scalar-relativistic r2SCAN run on isolated Rb⁰–Re⁰ atom pair, lowest-energy state found, classical scattering from the repulsive branch, Rb incident on Re at rest, as a function of laboratory energy (remark: not checked against measurements) finished: nuclear stopping cross section (at 146 eV) = 318 eV Å², nuclear stopping cross section (at 438 eV) = 614 eV Å², nuclear stopping cross section (at 1459 eV) = 1160 eV Å², nuclear stopping cross section (at 4377 eV) = 1920 eV Å²
scalar-relativistic r2SCAN run on isolated Cl⁰–Tl⁰ atom pair, lowest-energy state found, classical scattering from the repulsive branch, Tl incident on Cl at rest, as a function of laboratory energy (remark: not checked against measurements) finished: nuclear stopping cross section (at 677 eV) = 768 eV Å², nuclear stopping cross section (at 2030 eV) = 1420 eV Å², nuclear stopping cross section (at 6765 eV) = 2560 eV Å², nuclear stopping cross section (at 20296 eV) = 3930 eV Å²
scalar-relativistic r2SCAN run on an isolated pair of neutral Be and Fe atoms, lowest electronic state found, classical scattering by the repulsive part of the potential, Fe striking Be at rest, by laboratory energy (remark: not checked against measurements) finished: nuclear stopping cross section (at 720 eV) = 280 eV Å², nuclear stopping cross section (at 2159 eV) = 454 eV Å², nuclear stopping cross section (at 7197 eV) = 631 eV Å², nuclear stopping cross section (at 21590 eV) = 748 eV Å²
scalar-relativistic r2SCAN run on isolated Cd⁰–Ir⁰ atom pair, lowest-energy state found, classical scattering from the repulsive branch, Cd incident on Ir at rest, as a function of laboratory energy (remark: not checked against measurements) finished: nuclear stopping cross section (at 158 eV) = 403 eV Å², nuclear stopping cross section (at 475 eV) = 792 eV Å², nuclear stopping cross section (at 1585 eV) = 1530 eV Å², nuclear stopping cross section (at 4754 eV) = 2610 eV Å²
scalar-relativistic r2SCAN run on isolated V⁰–Ba⁰ atom pair, lowest-energy state found, classical scattering from the repulsive branch, V incident on Ba at rest, as a function of laboratory energy (remark: not checked against measurements) finished: nuclear stopping cross section (at 137 eV) = 248 eV Å², nuclear stopping cross section (at 411 eV) = 459 eV Å², nuclear stopping cross section (at 1371 eV) = 803 eV Å², nuclear stopping cross section (at 4113 eV) = 1260 eV Å²
scalar-relativistic r2SCAN run on isolated Br⁰–Ag⁰ atom pair, lowest-energy state found, classical scattering from the repulsive branch, Ag incident on Br at rest, as a function of laboratory energy (remark: not checked against measurements) finished: nuclear stopping cross section (at 235 eV) = 524 eV Å², nuclear stopping cross section (at 705 eV) = 1030 eV Å², nuclear stopping cross section (at 2350 eV) = 1930 eV Å², nuclear stopping cross section (at 7050 eV) = 3020 eV Å²
scalar-relativistic r2SCAN run on isolated Ga⁰–Ba⁰ atom pair, lowest-energy state found, classical scattering from the repulsive branch, Ba incident on Ga at rest, as a function of laboratory energy (remark: not checked against measurements) finished: nuclear stopping cross section (at 297 eV) = 652 eV Å², nuclear stopping cross section (at 891 eV) = 1200 eV Å², nuclear stopping cross section (at 2970 eV) = 2220 eV Å², nuclear stopping cross section (at 8909 eV) = 3500 eV Å²
scalar-relativistic r2SCAN run on isolated P⁰–Ag⁰ atom pair, lowest-energy state found, classical scattering from the repulsive branch, Ag incident on P at rest, as a function of laboratory energy (remark: not checked against measurements) finished: nuclear stopping cross section (at 448 eV) = 575 eV Å², nuclear stopping cross section (at 1345 eV) = 1080 eV Å², nuclear stopping cross section (at 4483 eV) = 1880 eV Å², nuclear stopping cross section (at 13448 eV) = 2720 eV Å²
scalar-relativistic r2SCAN run on isolated Be⁰–Sc⁰ atom pair, lowest-energy state found, classical scattering from the repulsive branch, Sc incident on Be at rest, as a function of laboratory energy (remark: not checked against measurements) finished: nuclear stopping cross section (at 599 eV) = 309 eV Å², nuclear stopping cross section (at 1797 eV) = 457 eV Å², nuclear stopping cross section (at 5988 eV) = 594 eV Å², nuclear stopping cross section (at 17965 eV) = 657 eV Å²
scalar-relativistic r2SCAN run on isolated Ga⁰–Pt⁰ atom pair, lowest-energy state found, classical scattering from the repulsive branch, Pt incident on Ga at rest, as a function of laboratory energy (remark: not checked against measurements) finished: nuclear stopping cross section (at 380 eV) = 675 eV Å², nuclear stopping cross section (at 1139 eV) = 1320 eV Å², nuclear stopping cross section (at 3798 eV) = 2500 eV Å², nuclear stopping cross section (at 11394 eV) = 4210 eV Å²
scalar-relativistic r2SCAN run on an isolated pair of neutral Co and Rh atoms, lowest electronic state found, classical scattering by the repulsive part of the potential, Rh striking Co at rest, by laboratory energy (remark: not checked against measurements) finished: nuclear stopping cross section (at 275 eV) = 474 eV Å², nuclear stopping cross section (at 824 eV) = 918 eV Å², nuclear stopping cross section (at 2746 eV) = 1750 eV Å², nuclear stopping cross section (at 8238 eV) = 2860 eV Å²
scalar-relativistic r2SCAN run on isolated Sc⁰–Pt⁰ atom pair, lowest-energy state found, classical scattering from the repulsive branch, Pt incident on Sc at rest, as a function of laboratory energy (remark: not checked against measurements) finished: nuclear stopping cross section (at 534 eV) = 669 eV Å², nuclear stopping cross section (at 1602 eV) = 1310 eV Å², nuclear stopping cross section (at 5339 eV) = 2490 eV Å², nuclear stopping cross section (at 16018 eV) = 3990 eV Å²
scalar-relativistic r2SCAN run on isolated Ne⁰–Y⁰ atom pair, lowest-energy state found, classical scattering from the repulsive branch, Ne incident on Y at rest, as a function of laboratory energy (remark: not checked against measurements) finished: nuclear stopping cross section (at 123 eV) = 115 eV Å², nuclear stopping cross section (at 368 eV) = 198 eV Å², nuclear stopping cross section (at 1227 eV) = 330 eV Å², nuclear stopping cross section (at 3681 eV) = 447 eV Å²
scalar-relativistic r2SCAN run on an isolated pair of neutral S and Cu atoms, lowest electronic state found, classical scattering by the repulsive part of the potential, Cu striking S at rest, by laboratory energy (remark: not checked against measurements) finished: nuclear stopping cross section (at 298 eV) = 387 eV Å², nuclear stopping cross section (at 895 eV) = 706 eV Å², nuclear stopping cross section (at 2982 eV) = 1250 eV Å², nuclear stopping cross section (at 8946 eV) = 1760 eV Å²
scalar-relativistic r2SCAN run on isolated Na⁰–Sr⁰ atom pair, lowest-energy state found, classical scattering from the repulsive branch, Na incident on Sr at rest, as a function of laboratory energy (remark: not checked against measurements) finished: nuclear stopping cross section (at 126 eV) = 145 eV Å², nuclear stopping cross section (at 379 eV) = 237 eV Å², nuclear stopping cross section (at 1262 eV) = 389 eV Å², nuclear stopping cross section (at 3787 eV) = 527 eV Å²
scalar-relativistic r2SCAN run on an isolated pair of neutral Zn and Ge atoms, lowest electronic state found, classical scattering by the repulsive part of the potential, Zn striking Ge at rest, by laboratory energy (remark: not checked against measurements) finished: nuclear stopping cross section (at 190 eV) = 345 eV Å², nuclear stopping cross section (at 570 eV) = 661 eV Å², nuclear stopping cross section (at 1900 eV) = 1200 eV Å², nuclear stopping cross section (at 5701 eV) = 1840 eV Å²
scalar-relativistic r2SCAN run on isolated Be⁰–Zn⁰ atom pair, lowest-energy state found, classical scattering from the repulsive branch, Be incident on Zn at rest, as a function of laboratory energy (remark: not checked against measurements) finished: nuclear stopping cross section (at 114 eV) = 43.3 eV Å², nuclear stopping cross section (at 341 eV) = 68.9 eV Å², nuclear stopping cross section (at 1138 eV) = 96.0 eV Å², nuclear stopping cross section (at 3414 eV) = 113 eV Å²
scalar-relativistic r2SCAN run on an isolated pair of neutral Mo and Rh atoms, lowest electronic state found, classical scattering by the repulsive part of the potential, Rh striking Mo at rest, by laboratory energy (remark: not checked against measurements) finished: nuclear stopping cross section (at 207 eV) = 461 eV Å², nuclear stopping cross section (at 622 eV) = 932 eV Å², nuclear stopping cross section (at 2072 eV) = 1840 eV Å², nuclear stopping cross section (at 6217 eV) = 2970 eV Å²
scalar-relativistic r2SCAN run on isolated S⁰–Ar⁰ atom pair, lowest-energy state found, classical scattering from the repulsive branch, Ar incident on S at rest, as a function of laboratory energy (remark: not checked against measurements) finished: nuclear stopping cross section (at 225 eV) = 372 eV Å², nuclear stopping cross section (at 674 eV) = 641 eV Å², nuclear stopping cross section (at 2246 eV) = 918 eV Å², nuclear stopping cross section (at 6738 eV) = 1180 eV Å²
scalar-relativistic r2SCAN run on isolated Rh⁰–Hg⁰ atom pair, lowest-energy state found, classical scattering from the repulsive branch, Hg incident on Rh at rest, as a function of laboratory energy (remark: not checked against measurements) finished: nuclear stopping cross section (at 295 eV) = 731 eV Å², nuclear stopping cross section (at 885 eV) = 1430 eV Å², nuclear stopping cross section (at 2949 eV) = 2760 eV Å², nuclear stopping cross section (at 8848 eV) = 4680 eV Å²
scalar-relativistic r2SCAN run on an isolated pair of neutral Ti and Kr atoms, lowest electronic state found, classical scattering by the repulsive part of the potential, Ti striking Kr at rest, by laboratory energy (remark: not checked against measurements) finished: nuclear stopping cross section (at 157 eV) = 307 eV Å², nuclear stopping cross section (at 471 eV) = 544 eV Å², nuclear stopping cross section (at 1571 eV) = 905 eV Å², nuclear stopping cross section (at 4714 eV) = 1320 eV Å²
scalar-relativistic r2SCAN run on an isolated pair of neutral Fe and Zr atoms, lowest electronic state found, classical scattering by the repulsive part of the potential, Fe striking Zr at rest, by laboratory energy (remark: not checked against measurements) finished: nuclear stopping cross section (at 161 eV) = 266 eV Å², nuclear stopping cross section (at 484 eV) = 526 eV Å², nuclear stopping cross section (at 1612 eV) = 1020 eV Å², nuclear stopping cross section (at 4837 eV) = 1590 eV Å²
scalar-relativistic r2SCAN run on isolated Mg⁰–P⁰ atom pair, lowest-energy state found, classical scattering from the repulsive branch, Mg incident on P at rest, as a function of laboratory energy (remark: not checked against measurements) finished: nuclear stopping cross section (at 178 eV) = 229 eV Å², nuclear stopping cross section (at 535 eV) = 369 eV Å², nuclear stopping cross section (at 1785 eV) = 560 eV Å², nuclear stopping cross section (at 5354 eV) = 661 eV Å²
scalar-relativistic r2SCAN run on an isolated pair of neutral Pt and Hg atoms, lowest electronic state found, classical scattering by the repulsive part of the potential, Pt striking Hg at rest, by laboratory energy (remark: not checked against measurements) finished: nuclear stopping cross section (at 197 eV) = 586 eV Å², nuclear stopping cross section (at 592 eV) = 1170 eV Å², nuclear stopping cross section (at 1973 eV) = 2310 eV Å², nuclear stopping cross section (at 5918 eV) = 4030 eV Å²
scalar-relativistic r2SCAN run on isolated O⁰–V⁰ atom pair, lowest-energy state found, classical scattering from the repulsive branch, V incident on O at rest, as a function of laboratory energy (remark: not checked against measurements) finished: nuclear stopping cross section (at 418 eV) = 297 eV Å², nuclear stopping cross section (at 1255 eV) = 540 eV Å², nuclear stopping cross section (at 4184 eV) = 877 eV Å², nuclear stopping cross section (at 12552 eV) = 1080 eV Å²
scalar-relativistic r2SCAN run on isolated S⁰–Zr⁰ atom pair, lowest-energy state found, classical scattering from the repulsive branch, Zr incident on S at rest, as a function of laboratory energy (remark: not checked against measurements) finished: nuclear stopping cross section (at 385 eV) = 584 eV Å², nuclear stopping cross section (at 1154 eV) = 1060 eV Å², nuclear stopping cross section (at 3845 eV) = 1710 eV Å², nuclear stopping cross section (at 11536 eV) = 2470 eV Å²
scalar-relativistic r2SCAN run on an isolated pair of neutral Al and Xe atoms, lowest electronic state found, classical scattering by the repulsive part of the potential, Al striking Xe at rest, by laboratory energy (remark: not checked against measurements) finished: nuclear stopping cross section (at 121 eV) = 153 eV Å², nuclear stopping cross section (at 362 eV) = 255 eV Å², nuclear stopping cross section (at 1206 eV) = 424 eV Å², nuclear stopping cross section (at 3617 eV) = 595 eV Å²
scalar-relativistic r2SCAN run on isolated S⁰–Co⁰ atom pair, lowest-energy state found, classical scattering from the repulsive branch, S incident on Co at rest, as a function of laboratory energy (remark: not checked against measurements) finished: nuclear stopping cross section (at 154 eV) = 200 eV Å², nuclear stopping cross section (at 463 eV) = 371 eV Å², nuclear stopping cross section (at 1544 eV) = 640 eV Å², nuclear stopping cross section (at 4632 eV) = 901 eV Å²
scalar-relativistic r2SCAN run on isolated Te⁰–Tl⁰ atom pair, lowest-energy state found, classical scattering from the repulsive branch, Te incident on Tl at rest, as a function of laboratory energy (remark: not checked against measurements) finished: nuclear stopping cross section (at 162 eV) = 458 eV Å², nuclear stopping cross section (at 487 eV) = 914 eV Å², nuclear stopping cross section (at 1624 eV) = 1780 eV Å², nuclear stopping cross section (at 4873 eV) = 2980 eV Å²
scalar-relativistic r2SCAN run on an isolated pair of neutral Ir and Au atoms, lowest electronic state found, classical scattering by the repulsive part of the potential, Ir striking Au at rest, by laboratory energy (remark: not checked against measurements) finished: nuclear stopping cross section (at 198 eV) = 555 eV Å², nuclear stopping cross section (at 593 eV) = 1120 eV Å², nuclear stopping cross section (at 1976 eV) = 2250 eV Å², nuclear stopping cross section (at 5928 eV) = 3970 eV Å²
scalar-relativistic r2SCAN run on isolated Zn⁰–Pd⁰ atom pair, lowest-energy state found, classical scattering from the repulsive branch, Zn incident on Pd at rest, as a function of laboratory energy (remark: not checked against measurements) finished: nuclear stopping cross section (at 161 eV) = 323 eV Å², nuclear stopping cross section (at 484 eV) = 612 eV Å², nuclear stopping cross section (at 1614 eV) = 1110 eV Å², nuclear stopping cross section (at 4843 eV) = 1810 eV Å²
scalar-relativistic r2SCAN run on isolated Si⁰–Ga⁰ atom pair, lowest-energy state found, classical scattering from the repulsive branch, Ga incident on Si at rest, as a function of laboratory energy (remark: not checked against measurements) finished: nuclear stopping cross section (at 348 eV) = 437 eV Å², nuclear stopping cross section (at 1045 eV) = 770 eV Å², nuclear stopping cross section (at 3483 eV) = 1310 eV Å², nuclear stopping cross section (at 10448 eV) = 1820 eV Å²